First-principles data

Ta in bcc W at the Σ = 3 symmetric tilt boundary, GB plane (111), rotation axis [1-10], 1 solute atom per 0.70 nm² by PBEsol (remark: only its sign in r2SCAN was checked against measurements) => Rice-Wang change in the work of separation per solute atom (negative if embrittling) (solute at its most stable site on either fracture surface) 0.00 eV
Au at the Cu/TaN coincidence phase boundary, (111) plane of Cu against the N-terminated (0001) plane of WC-type TaN, area per solute 0.66 nm², supercell with 4:3 surface cells, rotation angle 30°, in-plane strains in TaN of -0.6% and -0.6% by r2SCAN (remark: this method missed its lab check; an idealized interface, with no sites tried inside the TaN; the fracture surfaces are metastable; the host has moments that may be an artifact) => Rice-Wang change in the work of separation per solute atom (negative if embrittling) (solute on the TaN fracture surface) -0.05 eV, change in the work of separation per area (solute on the TaN fracture surface) -0.01 J/m²
Ca at the Σ7 symmetric tilt grain boundary of bcc Mo with boundary plane (321) and tilt axis [-111], 1 solute atom per 0.93 nm² by r2SCAN (remark: only its sign was checked against measurements) => Rice-Wang change in the work of separation per solute atom (negative if embrittling) (solute at its most stable site on either fracture surface) -2.69 eV, change in the work of separation per area (solute at its most stable site on either fracture surface) -0.46 J/m²
Cl substituting for N at the Σ5 (210)[001] symmetric tilt grain boundary in rock-salt TiN, one solute atom per 0.80 nm² by PBEsol (remark: not checked against measurements) => Rice-Wang change in the work of separation per solute atom (negative if embrittling) (solute at its most stable site on either fracture surface) -2.28 eV
C substituting for Si at the coincidence interface of tetragonal MoSi2(110) with N-terminated TiN(111), one solute atom per 0.71 nm², matched at 4:9 surface cells, rotated by 0.1°, TiN strained by 0.9% and 0.6% by RPBE (remark: the same calculation in r2SCAN missed its lab check; an idealized interface, with no sites tried inside the TiN; the fracture surfaces are metastable) => Rice-Wang change in the work of separation per solute atom (negative if embrittling) (solute on the TiN fracture surface) 0.09 eV
Rh at the (10-12)[1-210] symmetric tilt grain boundary in hcp Ru, one solute atom per 0.69 nm² by RPBE (remark: only its sign in r2SCAN was checked against measurements) => Rice-Wang change in the work of separation per solute atom (negative if embrittling) (solute left where the cleavage finds it) -0.07 eV
aluminum on Co sites in the B20 CoSi(001) / N-terminated TiN(111) coincidence interface, area per solute 1.15 nm², supercell with 6:15 surface cells, rotation angle 0°, in-plane strains in TiN of 1.5% and -2.4% by r2SCAN (remark: this method missed its lab check; an idealized interface, with no sites tried inside the TiN; r2SCAN probably overstates its magnetism; may not be fully relaxed; the host has moments that may be an artifact; the interface was relaxed in a higher electronic state) => Rice-Wang change in the work of separation per solute atom (negative if embrittling) (solute on the CoSi fracture surface) 0.80 eV, change in the work of separation per area (solute on the CoSi fracture surface) 0.11 J/m²
P-on-Si substitution at the coincidence heterointerface of Pnma NiSi(010) and WC-prototype TaN(0001) with Ta termination, area per solute 1.42 nm², supercell with 5:19 surface cells, rotation angle 7.4°, in-plane strains in TaN of 3.5% and -3% by PBEsol (remark: the same calculation in r2SCAN missed its lab check; an idealized interface, with no sites tried inside the TaN; the conductor would break within itself first) => Rice-Wang change in the work of separation per solute atom (negative if embrittling) (solute on the NiSi fracture surface) -0.55 eV
Na segregant at the N-terminated Cu(111)/TiN(111) coincidence interface, area per solute 0.66 nm², supercell with 4:3 surface cells, rotation angle 30°, in-plane strains in TiN of -2.4% and -2.4% by r2SCAN (remark: this method missed its lab check; an idealized interface, with no sites tried inside the TiN; the two sides sheared, so it depends on the coverage) => Rice-Wang change in the work of separation per solute atom (negative if embrittling) (solute on the TiN fracture surface) -3.26 eV, change in the work of separation per area (solute on the TiN fracture surface) -0.79 J/m²
Bi segregated to the coincidence interface between Cu(111) and Al-terminated wurtzite AlN(0001), area per solute 0.72 nm², supercell with 13:9 surface cells, rotation angle 13.9°, in-plane strains in AlN of -2.2% and -2.2% by RPBE (remark: the same calculation in r2SCAN missed its lab check; an idealized interface, with no sites tried inside the AlN; the conductor would break within itself first; includes a transfer of charge that parted faces wouldn't have) => Rice-Wang change in the work of separation per solute atom (negative if embrittling) (solute on the AlN fracture surface) -3.03 eV
V at the coincidence interface of Ru(0001) with Ti-terminated TiN(111), one solute atom per 1.01 nm², matched at 16:13 surface cells, rotated by 13.9°, TiN strained by 0.3% and 0.3% by PBEsol (remark: the same calculation in r2SCAN missed its lab check; an idealized interface, with no sites tried inside the TiN; the conductor would break within itself first) => Rice-Wang change in the work of separation per solute atom (negative if embrittling) (solute on the Ru fracture surface) -0.40 eV
Cl-for-Ni substitution at the coincidence-site-lattice interface of NiSi2(111) and 3C-SiC(111), both Si-terminated, area per solute 1.13 nm², supercell with 9:13 surface cells, rotation angle 13.9°, in-plane strains in SiC of 2.9% and 2.9% by PBEsol (remark: the same calculation in r2SCAN missed its lab check; an idealized interface, with no sites tried inside the SiC; the conductor would break within itself first) => Rice-Wang change in the work of separation per solute atom (negative if embrittling) (solute on the NiSi2 fracture surface) -2.60 eV